formula, symmetry, case, functional, remark, result, experimental value
orthorhombic ScTaN2O, #26, -, HSE06, doubtful: it includes the strain energy of another functional's geometry, formation energy from the elements -1.93 eV/atom, -
rhombohedral gold tin arsenide (AuSnAs), #160, -, LDA, -, harmonic average of the effective mass of holes over crystal directions 0.217 m_e, -
tetragonal ordered In0.2Ga0.4Al0.4As, #119, -, HSE06, -, lowest q = 0 optical phonon frequency ν_opt (minus sign if imaginary) 55.35 cm^-1, -
monoclinic niobium sulfide (Nb2S5), #11, -, rVV10, -, cell volume per atom 23.7 A^3/atom, -
rhombohedral In4BPSb4, #160, -, SevenNet-l3i5 (machine-learned potential), -, formation energy from the elements 0.26 eV/atom, -
2H-CrS2, #194, -, rVV10, -, cell volume per atom 16.8 A^3/atom, -
Ti3TeSe, Cmcm, -, HSE12, doubtful: it includes the strain energy of another functional's geometry, mixing energy relative to Ti3Te2 and Ti3Se2 in the I4/mmm structure 5.057 meV/atom, -
trigonal ordered In2.5Al0.5N2As, #156, -, rVV10, doubtful: it includes the strain energy of another functional's geometry, formation energy from the elements -0.01 eV/atom, -
Cu, -, +1.8% shear strain between [001] and [110], HSEsol, -, density of states within about 0.2 eV of the Fermi energy 0.224 states/eV per atom; average vF 14.50 10⁵ m/s; elastic strain energy 0.635 meV/atom; stress in shear 0.906 GPa, -
alpha-AgGaO2, R-3m, -, M06, -, theoretical minimum direct energy gap 4.157 eV, "AgGaO2 (β, cristobalite structure, Pna21): band gap = 2.18 eV"
trigonal Mg2Zn4SeS4Te, #143, -, r2SCAN, -, calculated density 3.961 g/cm^3; average nearest-neighbor distance 2.393 Å; a-axis lattice constant 6.945 Å; c lattice constant 6.472 Å; average distance from S to its 4 nearest neighbors 2.389 Å; average distance from Se to its 4 nearest neighbors 2.487 Å, -
orthorhombic B3NP2, #44, -, mBJ, -, electron band mass 0.39 m_e, -
monoclinic Ca2Cd3Se4Te, #8, +0.75% uniaxial strain along [100], r2SCAN, -, elastic strain energy 0.339 meV/atom; uniaxial stress σ (positive in tension) 0.571 GPa, -
rhombohedral Y2CS, #160, -, PET-OMAD-S (machine-learned potential), -, elastic modulus C44 57.17 GPa; Poisson's ratio (Voigt–Reuss–Hill average) 0.240; aggregate compressional wave velocity VP 6.148 km s⁻¹; transverse acoustic velocity vT in polycrystalline form 3.595 km s⁻¹; ΘD (elastic) 448.9 K, -
tetragonal gadolinium zirconium oxide (Gd3ZrO), #115, -3% uniaxial strain along [001], PBEsol, -, a-axis lattice constant 4.848 Å; c lattice constant 4.648 Å; calculated density 8.799 g/cm^3; average nearest-neighbor distance 2.570 Å; minimum first-shell distance around O 2.324 Å; maximum distance from O to its first-shell neighbors 2.424 Å, -
orthorhombic PdSnBi2 intermetallic, #65, on the lattice of PdSnSb2, PBEsol, without LO-TO splitting, highest-frequency Γ mode without LO–TO splitting 196 cm^-1, -
Ni3AuSn2, P-3m1, -, HSE06, -, formation energy from the elements -0.18 eV/atom, -
hexagonal potassium lutetium oxide (KLuO2), #194, -, r2SCAN, -, calculated density 6.723 g/cm^3; average nearest-neighbor distance 2.380 Å; a-axis lattice constant 3.367 Å; c lattice constant 12.38 Å; mean bond length between the Lu site and its 6 nearest neighbours 2.254 Å, -
monoclinic CsAuTe2Se, #15, -, DD-RSH-CAM+SOC, -, theoretical electronic band gap 1.40 eV, -
rhombohedral indium tin antimonide (InSnSb2), #166, -, HSE06, -, elastic modulus C33 77.93 GPa; elastic modulus C44 34.55 GPa; Poisson's ratio (Voigt–Reuss–Hill average) 0.319; aggregate compressional wave velocity VP 3.570 km s⁻¹; transverse acoustic velocity vT in polycrystalline form 1.839 km s⁻¹; ΘD (elastic) 201.3 K, -
VNbMoP3, R3, -0.8% biaxial strain in the (0001) plane, PBEsol+DMFT, -, largest persistent d-electron local moment in the paramagnet 0.196 Bohr magnetons; instantaneous d-shell moment (maximum over sites) 1.850 Bohr magnetons; quasiparticle mass enhancement factor m*/mb 1.174, -
orthorhombic sodium silver sulfide (NaAgS), #67, -, DD-RSH-CAM, -, theoretical electronic band gap 3.88 eV, -
B3 MgSe, -, at 1.5 GPa, PET-OMAD-S (machine-learned potential), -, aggregate compressional wave velocity VP 4.484 km s⁻¹; transverse acoustic velocity vT in polycrystalline form 1.800 km s⁻¹; ΘD (elastic) 206.6 K, -
monoclinic ruthenium oxide (Ru2O5), #12, -, LDA, doubtful: it includes the strain energy of another functional's geometry, formation energy from the elements -1.21 eV/atom, -